Simulation summary

We ran DFT (r2SCAN) on RbK2Yb3S6 (space group #12) (remark: doubtful) and found that its volume per atom is 26 Å3/atom.